DFT results

[DD-RSH-CAM with spin-orbit coupling] YCl3 (space group P63/m): calculated minimum direct energy gap less the fundamental gap with the dielectric-dependent range-separated hybrid DD-RSH-CAM = 0.00 eV
[DD-RSH-CAM with spin-orbit coupling] CsBiSe2 (space group R-3m, no. 166): calculated minimum direct energy gap less the fundamental gap with the dielectric-dependent range-separated hybrid DD-RSH-CAM = 0.34 eV
[DD-RSH-CAM with spin-orbit coupling] CdZnGeSe4 (space group I-4, no. 82): calculated minimum direct energy gap less the fundamental gap with the dielectric-dependent range-separated hybrid DD-RSH-CAM = 0.00 eV
[DD-RSH-CAM with spin-orbit coupling] LiSbTe2 (space group R-3m, no. 166): calculated minimum direct energy gap less the fundamental gap with the dielectric-dependent range-separated hybrid DD-RSH-CAM = 0.01 eV
[DD-RSH-CAM with spin-orbit coupling] chalcopyrite CaGeN2: calculated minimum direct energy gap less the fundamental gap with the dielectric-dependent range-separated hybrid DD-RSH-CAM = 0.00 eV
[DD-RSH-CAM] B1 KH: calculated minimum direct energy gap less the fundamental gap with the dielectric-dependent range-separated hybrid DD-RSH-CAM = 0.00 eV
[DD-RSH-CAM] KC2N3 (space group P2/c, no. 13): calculated minimum direct energy gap less the fundamental gap with the dielectric-dependent range-separated hybrid DD-RSH-CAM = 0.47 eV
[DD-RSH-CAM with spin-orbit coupling] orthorhombic PbCl2: calculated minimum direct energy gap less the fundamental gap with the dielectric-dependent range-separated hybrid DD-RSH-CAM = 0.18 eV
[DD-RSH-CAM with spin-orbit coupling] Zn2SeBr2 (space group P-4m2, no. 115): calculated minimum direct energy gap less the fundamental gap with the dielectric-dependent range-separated hybrid DD-RSH-CAM = 0.00 eV
[DD-RSH-CAM with spin-orbit coupling] Fr2NaAlI6 (space group Fm-3m, no. 225): calculated minimum direct energy gap less the fundamental gap with the dielectric-dependent range-separated hybrid DD-RSH-CAM = 0.00 eV
[DD-RSH-CAM with spin-orbit coupling] InSbS2 (space group Pc): calculated minimum direct energy gap less the fundamental gap with the dielectric-dependent range-separated hybrid DD-RSH-CAM = 0.09 eV
[DD-RSH-CAM with spin-orbit coupling] Cs3Li2GeAs3 (space group P-62m): calculated minimum direct energy gap less the fundamental gap with the dielectric-dependent range-separated hybrid DD-RSH-CAM = 0.05 eV